DFT results

At the PBEsol+DMFT level, I_Se (next to 1 Ag and 3 Cr) in ZnAgCr4Se8 (I-4m2, tetragonal) (1 out of 16) shows a largest long-lived d-shell local moment in the paramagnetic state of 3.320 μ_B and a maximum instantaneous local moment of a d shell of 3.529 μ_B.
According to PBEsol+DMFT, Fe3MnY2Ge4 (C222, orthorhombic) has a largest long-lived d-shell local moment in the paramagnetic state of 2.353 μ_B and a maximum instantaneous local moment of a d shell of 2.833 μ_B.
According to PBEsol+DMFT, AlFeMn7Ta3 (P3m1, trigonal) has a largest long-lived d-shell local moment in the paramagnetic state of 0.810 μ_B and a maximum instantaneous local moment of a d shell of 2.156 μ_B.
According to PBEsol+DMFT, AlV4S8 (F-43m, cubic) (remark: doubtful: the result may owe much to the strain of another method's geometry) has a largest long-lived d-shell local moment in the paramagnetic state of 0.680 μ_B and a maximum instantaneous local moment of a d shell of 1.924 μ_B.
According to PBEsol+DMFT, the (110) surface of PdNi3 (P4/mmm) (3.6 Å film) has a largest long-lived d-shell local moment in the paramagnetic state of 0.773 μ_B, a maximum instantaneous local moment of a d shell of 1.042 μ_B and a m*/m_band of 7.121.
At the PBEsol+DMFT level, MgCr2Te4 (I41/amd) shows a largest long-lived d-shell local moment in the paramagnetic state of 3.354 μ_B and a maximum instantaneous local moment of a d shell of 3.553 μ_B.
According to PBEsol+DMFT, Pt_Pd (site 2 of 3) in SnPd4Ba2Sb3 (C222, orthorhombic) (1 out of 12) has a largest long-lived d-shell local moment in the paramagnetic state of 0.025 μ_B and a maximum instantaneous local moment of a d shell of 0.669 μ_B.
According to PBEsol+DMFT, 1T-vanadium disulfide has a largest long-lived d-shell local moment in the paramagnetic state of 0.448 μ_B and a maximum instantaneous local moment of a d shell of 1.837 μ_B.
According to PBEsol+DMFT, CoI2O6 (P2_1, monoclinic) has a largest long-lived d-shell local moment in the paramagnetic state of 2.859 μ_B and a maximum instantaneous local moment of a d shell of 2.887 μ_B.
At the PBEsol+DMFT level, ZnNiCoZr (F-43m, cubic) shows a largest long-lived d-shell local moment in the paramagnetic state of 0.389 μ_B and a maximum instantaneous local moment of a d shell of 1.439 μ_B.
At the PBEsol+DMFT level, MnCrAlO4 (Imma) shows a largest long-lived d-shell local moment in the paramagnetic state of 4.814 μ_B and a maximum instantaneous local moment of a d shell of 4.833 μ_B.
According to PBEsol+DMFT, In substituting for Al in V6AlSn (Pm-3) (1 in 4) has a largest long-lived d-shell local moment in the paramagnetic state of 0.472 μ_B and a maximum instantaneous local moment of a d shell of 1.983 μ_B.
At the PBEsol+DMFT level, the (100) surface plane of Ni2Pt (C2/m, monoclinic) (7.7 Å thick) shows a largest long-lived d-shell local moment in the paramagnetic state of 0.763 μ_B, a maximum instantaneous local moment of a d shell of 1.067 μ_B and a m*/m_band of 2.275.
At the PBEsol+DMFT level, Sn2TiS6 (R-3, rhombohedral) shows a largest long-lived d-shell local moment in the paramagnetic state of 0.000 μ_B and a maximum instantaneous local moment of a d shell of 1.384 μ_B.
At the PBEsol+DMFT level, VBa2S4 (I4/mmm, tetragonal) shows a largest long-lived d-shell local moment in the paramagnetic state of 0.811 μ_B and a maximum instantaneous local moment of a d shell of 1.902 μ_B.
According to PBEsol+DMFT, a neutral Hf vacancy in HfCo2Ga (Fm-3m) (32-atom cell) has a largest long-lived d-shell local moment in the paramagnetic state of 0.331 μ_B and a maximum instantaneous local moment of a d shell of 1.463 μ_B.